| crystal | symmetry | case | functional | remark | net spin magnetization integrated over the cell [μB] | maximum spin magnetic moment on a single atom [μB] |
|---|---|---|---|---|---|---|
| orthorhombic Br1 Cl2 I1 Nb1 | #71 | neutral I vacancy, periodic cell with 30 atoms | r²SCAN+rVV10 | - | 1 | 0.162 |
| Al5P3AsSb | R3m | O substituting for P (site 2 of 3), 1 in 12 | B3LYP | doubtful | 0.500 | 0.098 |
| sodalite-type tetracalcium trialuminate | - | substitutional Ni on the Al site, 1-in-12 replacement | r²SCAN+rVV10 | - | 3 | 1.974 |
| 4H-zinc sulfide | - | substitutional Rh on the Zn site (site 2 of 2), 1-in-16 replacement | r²SCAN+D3(BJ) | - | 3 | 1.739 |
| Ga5AlN6 | C222 | neutral Ga vacancy (site 1 of 3), 24-atom cell | PBEsol+D3 | doubtful: the cell, or its vacuum, may be too small for this result | 1 | 0.487 |
| stannite silver zinc tin sulfide | - | substitutional Fe on the Sn site, 1-in-4 replacement | SOGGA | - | 3.999 | 3.268 |
| eitelite Na2MgC2O6 | - | substitutional Ga on the C site, 1-in-8 replacement | DFT-LDA | - | 1 | 0.091 |
| kesterite CZTSe | - | substitutional Re on the Sn site, 1-in-5 replacement | optB88-vdW | - | 1.074 | 0.642 |
| delafossite copper indium oxide | #166 | substitutional Nb on the In site, dopant: Nb, 25% | LDA+U | doubtful: the moment doesn't fit the electron count, so bands are partly filled on this k-mesh | 1.291 | 0.828 |
| tetragonal WO3 | P4/ncc | Rh substituting for W, 25% Rh | GGA-PBEsol | doubtful: the moment doesn't fit the electron count, so bands are partly filled on this k-mesh | 2.04 | 0.632 |
| tetragonal Cd1 Cu2 Sn1 Te4 | #121 | substitutional Mn on the Cu site, dopant: Mn, 25% | PBEsol+U | doubtful: the moment doesn't fit the electron count, so bands are partly filled on this k-mesh | 4.36 | 4.474 |
| trigonal Bi5 Sb1 Te9 | #156 | substitutional Zr on the Bi site (site 4 of 5), 1-in-15 replacement | rVV10 | doubtful | 0.170 | 0.049 |